Calculations on a Zn atom (bonded to 4 O; 3.64 Å from the defect) at an O vacancy with one H 2.5 Å away (charge -1; as H on metal; the missing O was bonded to 2 In and 2 Zn; the metals nearest to the vacant site are In at 1.6 Å, In at 1.9 Å, In at 2.5 Å, Zn at 2.5 Å and Zn at 2.8 Å) in amorphous InGaZnO_x (In/Ga/Zn molar ratio 5/1/6) with HSE06 on r²SCAN geometries (remark: such values missed their lab check; a learned potential made the glass; it may ionize in a larger cell; metals trap two of the electrons, and in HSE06 such forms are almost never as stable as charge +1; includes a lasting rearrangement of the glass) yield an electric quadrupole interaction constant C_Q(⁶⁷Zn) of 14.3 MHz.
Calculations on the aqueous cleavage of the Si-N bond of SiF3-N(SiH3)2 (a cluster model of silicon nitride) by water (helped by acetic acid) (3 further explicit waters, etchant at 1 mol/L, associative path) with ωB97M-V/C-PCM//B3LYP-D4 (remark: this method missed its lab check) yield a Gibbs free energy of association of the separated reactants into the reactant complex at 25 °C of 32.2 kJ mol⁻¹, a ΔG_TS1 relative to the sum of the isolated reactants (Si–O bond making, T = 25 °C) of 43.5 kJ mol⁻¹, a free energy of intermediate 1 (adduct) at 25 °C with respect to the separated reactants of 13.9 kJ mol⁻¹, a Gibbs energy ΔG of the 2nd intermediate (addition complex) relative to the infinitely separated reactants at 25 °C of 22.0 kJ mol⁻¹, a G_rel of the 3rd TS (H transfer, T = 25 °C, zero at separated reactants) of 34.3 kJ mol⁻¹ and a Gibbs free energy of the third intermediate (adduct) relative to the separated reactants at 25 °C of 18.6 kJ mol⁻¹.
With harmonic transition-state theory on optB88-vdW//rev-vdW-DF2, we obtain for the reaction (Cp)* → cyclo[CCHCHCHCH]* + H* on Ir(211) precovered with 5.5 O per nm² (1.09 nm² cell) (remark: the same calculation in rev-vdW-DF2 missed its lab check on clean surfaces' barriers) a log10(kf/s⁻¹) at 200 °C of 3.8, a log10(kf/s⁻¹) at 300 °C of 5.5, a log10(kf/s⁻¹) at 400 °C of 6.8 and a 300 °C reverse rate constant per site at unit coverages, log10(k/s⁻¹) of 7.1.
Calculations on the reaction O-H* + SiH(NMe2)3 → O-SiH(NMe2)2* + HNMe2 (first ligand exchange) on Ge(100)-(2×1), with one OH and one H on each dimer, and every OH on the same side of the row (1.28 nm² cell) with transition-state theory on ωB97M-V//r²SCAN+rVV10 (remark: r2SCAN+rVV10 missed its lab check on barriers) yield a log10 of the rate constant in s⁻¹ from the adsorbed state at 100 °C of 2.8, a log10 of the rate constant in s⁻¹ from the adsorbed state at 200 °C of 4.9, a log10 of the rate constant in s⁻¹ from the adsorbed state at 300 °C of 6.2 and a log10 of the rate constant in s⁻¹ from the adsorbed state at 400 °C of 7.1.
Calculations on an O atom (bonded to 1 S at 1.67 Å and 2 Al at 1.93 to 1.99 Å; bonded to the added S; 0.1 Å into the amorphous InGa3Zn2O8 from the interface) at an O vacancy with added S (charge +2; 1.4 Å into the amorphous InGa3Zn2O8 from the interface) in a stack of Al2O3 on InGa3Zn2O8 (both amorphous) with HSE06 ΔSCF (remark: atoms' shifts narrowly missed their lab check; one small model of the interface; includes a wider rearrangement of the stack; an unsure alignment; atoms move off their sites) yield an EB(O 1s, with defect) − EB(O 1s, same atom without defect) of 2.72 eV.
Calculations on the Si(Ga)–Zn(Ga) center in monoclinic gallium oxide (defect charge +1, S = 1/2, Ga positions (4 × O, d_avg = 1.84 Å) and (4 × O, d_avg = 1.84 Å), ~C1 point symmetry) with DFT-HSE06 yield a total spin population on the Ga atoms of -0.02 electrons, a total spin population on the O atoms of 1.02 electrons, a total spin population on the Si atoms of 0.00 electrons and a total spin population on the Zn atoms of 0.00 electrons.
Calculations on the gas-phase dissociative electron attachment e⁻ + MgCp(SiH3) → Mg(SiH3) + Cp⁻ with PBE0-D3(BJ)//ωB97X-D3(BJ) (remark: not checked against measurements) yield a minimum energy thermochemically required for the reaction at 0 K of 1.78 eV.
Calculations on the reaction TiBr4* → TiBr3* + Br* on Al-terminated γ-TiAl(110) precovered with 8.8 CH3 per nm² (1.37 nm² surface supercell) with optB88-vdW//rev-vdW-DF2 (remark: the same calculation in rev-vdW-DF2 missed its lab check on clean surfaces' barriers; the surface itself rearranges; counts from the reactant's rearranged layer; the top may be too high, as its layer is in a higher form than the reactant's; the search may have missed a lower arrangement of the layer; may include a further rebuilding of the surface; the layer is metastable; only an estimate, as no saddle converged) yield a transition-state energy referenced to the vapor-phase reactant of 0.16 eV.
With PW6B95-D3(BJ)//ωB97X-D3(BJ), we obtain for the gas-phase protolysis WO(NH2)3F + NH3 → WO(NH2)4 + HF (remark: the same calculation in ωB97M-V missed its lab check on transition metals' reaction enthalpies) a reaction enthalpy ΔHr (298 K) of 115.8 kJ mol⁻¹.
With binary-encounter-Bethe (BEB) theory on G0W0 levels//ωB97X-D3(BJ), we obtain for gaseous TaF4Cl (name: chlorotetrafluorotantalum) (remark: not checked against measurements) a maximum of the total ionization cross section σ_ion(E) for electron collisions of 11.2 Å² and an electron energy at the ionization cross section maximum of 102 eV.
With LAK on r²SCAN geometries, we obtain for an O atom (bonded to 1 In and 2 Ga; 1.79 Å from the defect) at an O vacancy with one H 2.4 Å away (charge -1; as H on metal; the missing O was bonded to 1 In and 2 Ga; the metals nearest to the vacant site are Ga at 1.3 Å, In at 1.9 Å, Ga at 2.2 Å, Ga at 3.6 Å and In at 3.6 Å) in indium gallium oxide (amorphous, 1 In per 1 Ga) (remark: such values missed their lab check; a learned potential made the glass; metals trap two of the electrons, and in HSE06 such forms are almost never as stable as charge +1) a ¹⁷O quadrupole coupling constant (C_Q) of 4.85 MHz.
With r²SCAN+rVV10, we obtain for an N atom (bonded to 2 C and Si, and to W of the surface; one of 3 alike) of intact adsorbed SiH(NMe2)3 on bare W(110) (coverage 0.88 per nm²) (remark: at best metastable, as a reacted form is lower) a bonded N–C distance of 1.48 Å, a bonded N–Si distance of 1.87 Å, a bond length between adsorbate N and surface W of 2.27 Å and a height h above the top non-H atom of the adsorbate-free slab of 2.4 Å.
With ωB97M-V//r²SCAN+rVV10, we obtain for the reaction O-H* + Ti(OiPr)4 → O-Ti(OiPr)3* + iPrOH (first ligand exchange) on hexagonal wurtzite ZnO(0001) surface hydroxylated with 5.6 bridge-bonded OH per nm² (surface cell area 1.08 nm²) (remark: r2SCAN+rVV10 missed its lab check on barriers; the polar slab has an unscreened field) a ΔE‡_overall, largest rise from any state to a subsequent one, desorption step included of 0.89 eV.
Calculations on the C(Si)–Zr(Si) center in alpha-quartz silica (P3221, trigonal) (charge -1, spin 1/2, about C1 symmetry, nucleus: C with 3 O at 1.31 to 1.38 Å, part of the defect and with the most spin) with DFT-HSE06 (remark: a lower, rearranged state exists) yield an isotropic ¹³C hyperfine coupling constant of 427 MHz, a ¹³C anisotropic hyperfine parameter b (A∥ = a + 2b) of 69.2 MHz, a Voronoi spin population of the atom of 0.648 electrons, an atomic s spin population ρs (PAW sphere) of 0.066 electrons and a Np↑ − Np↓ in the atom's PAW sphere of 0.340 electrons.
Calculations on V_O near the a-ZrO2/a-Al2O3 interface (5.4 Å into the amorphous ZrO2 from interface 1, total charge +2, reaction: H in the O vacancy + H on a nearby anion → the vacancy + H2) with HISS (remark: one path at one site in one model; not checked against measurements) yield an energy barrier from the initial state to the transition state of 0.63 eV, an Ea,rev of 0.61 eV and a reaction energy, ΔE of 0.02 eV.
With DFT-r2SCAN, we obtain for vacancy-assisted Au migration in niobium carbide (NbC) (Fm-3m, cubic) (substitutional on the C site, paired with a C vacancy, chemical potentials limited by the elemental phases or spontaneous vacancy formation, competing compounds neglected) (remark: this method missed its lab check; diffusion in real samples may be far faster) a Q with thermal equilibrium vacancies (Nb-rich limit) of 3.38 eV and a Q with thermal equilibrium vacancies (C-rich limit) of 3.44 eV.
Calculations on an O atom (of a hydroxyl; neighbours In at 2.17 Å (which has 5 O), In at 2.33 Å (6 O), In at 2.34 Å (5 O); H at 0.970 Å; 0.97 Å from the defect) at interstitial H (charge +1; as a hydroxyl; nearest metals In at 2.5 Å, In at 2.5 Å, In at 2.6 Å, In at 2.7 Å and In at 3.5 Å) in indium zinc oxide (amorphous, 1 In per 2 Zn) with HSE06 ΔSCF on r²SCAN geometries (remark: a learned potential made the glass; includes a lasting rearrangement of the glass; without the cell's charged background, about 0.2 eV higher per unit of positive charge) yield an O 1s chemical shift in binding energy, referenced to the average of all O sites in the defect-free film of 1.85 eV.
Calculations on the gas-phase ligand exchange Cu(hfac)(vtms) + BH3 → CuH(vtms) + BH2OC(CF3)(CHC(CF3)(O)) (hfac: hexafluoroacetylacetonate, vtms: vinyltrimethylsilane, SiC5H12) with transition-state theory with Eckart tunneling on r²SCAN-D4//ωB97X-D3(BJ) (remark: not checked against measurements; overstated, as the saddle lies below the reactants) yield a log₁₀ of the rate coefficient in cm³ molecule⁻¹ s⁻¹ at 100 °C in the high-pressure limit of -12.1, a log₁₀ of the rate coefficient in cm³ molecule⁻¹ s⁻¹ at 200 °C in the high-pressure limit of -11.0, a log₁₀ of the rate coefficient in cm³ molecule⁻¹ s⁻¹ at 300 °C in the high-pressure limit of -10.6 and a log₁₀ of the rate coefficient in cm³ molecule⁻¹ s⁻¹ at 400 °C in the high-pressure limit of -11.0.
With r²SCAN+rVV10 on rescaled rev-vdW-DF2 geometries, we obtain for subsurface B_i beneath Al/Co-terminated CoAl(110) (most stable subsurface site at depths of 2.15 to 4.3 Å, 1.5 B per nm²) (remark: the same calculation in rev-vdW-DF2 missed its lab check on pure metals; the slab may have a lower magnetic state; a whole plane shifted sideways, so it may depend on the slab's size) an E_abs(B) vs. BH3(g) − 3/2 H2(g) (exothermic if < 0) of 2.01 eV and an energy relative to the B adatom of 3.01 eV.
With PBE0-D3(BJ)/SMD//B3LYP-D4, we obtain for the Si-N bond-breaking reaction in wet etching of silicon nitride by aqueous H3PO4 plus H3O⁺ (cluster model Si(NHSiH3)(NH2)2-NHSiH3) (associative mechanism, 3 additional explicit waters, preformed etchant complex at 1 mol/L) (remark: this method missed its lab check; probably overstates the barrier, as another protonated group would leave first; ωB97M-V's Si-N barriers are far below those from measured etch rates) a ΔG‡(25 °C, largest rise from reactants or any earlier minimum) of 41.3 kJ mol⁻¹ and a log10 of the Eyring rate constant per bond (s⁻¹) at 25 °C and 1 M preassociated etchant of 5.6.
With DD-PBE0, we obtain for interstitial H in amorphous In2O3 (in cells of 150 atoms) (EF at CBM, ½H2 as reference state, 150-atom structure no. 3) (remark: a learned potential made the glass; not checked against measurements) a defect formation energy at the lowest-energy site, q = +1 of -1.41 eV, a formation energy at the energetically preferred site for net charge -1, taking only the hydride form for the -1 state of 1.23 eV and an energy of formation at the most favourable site as a hydroxyl group with two neighbouring trapped electrons (charge -1) of 1.11 eV.
Calculations on Ru(i) in alpha-alumina (R-3c, rhombohedral) (charge -1, spin 1/2, about C1 symmetry, nucleus: O with 3 Al at 1.86 to 2.01 Å and 1 Ru at 2.01 Å, 2.01 Å from the atom with the most spin) with r²SCAN on HSE06 geometries (remark: this charge is never the stable one; in a test radical the isotropic part was over 25% off the all-electron value) yield a ¹⁷O hyperfine coupling (Axx + Ayy + Azz)/3 of -4.86 MHz and an anisotropic ¹⁷O hyperfine coupling constant b (A∥ = a + 2b) of -6.10 MHz.
With r²SCAN+rVV10 with HSE06 band edges, we obtain for Mn(Ge) in cristobalite-like germanium diselenide (I-42d, tetragonal) (optimal growth conditions for doping, Mn at -1.79 eV and Ge at -0.51 eV on a chemical-potential scale where the pure elements are 0) (remark: the defect may not keep this charge in a larger cell; not checked against measurements) a formation energy at the VBM for charge state +2 of 1.64 eV.
With G0W0@r²SCAN + r²SCAN relaxation energies, we obtain for interstitial Pd in HfZrO4 (P-1) (an ordered alloy) (remark: a lower state may be missing; less sure for a partly filled d or f shell; the host's gap may be too narrow; not converged with the cell's size; not checked against measurements) a (0/2-) thermodynamic transition level above the valence band edge of 4.99 eV.